DFT results

With r2SCAN, we obtain for Fe2Ge4Y3 in C2/m a germanium 4p occupation number per atom of 3.1 and a mean energy of the filled germanium 4p states measured from the Fermi level of -3.01 eV.
With r2SCAN, we obtain for Pb2ScInS5 in Cmc21 a lead 6s occupation number per atom of 1.9, an occupied Pb 6s band center relative to the valence band maximum of -6.88 eV, a lead 6p occupation number per atom of 1.4, a scandium 3d occupation number per atom of 1.5, an indium 5s occupation number per atom of 0.9 and an occupied In 5s band center relative to the valence band maximum of -6.57 eV.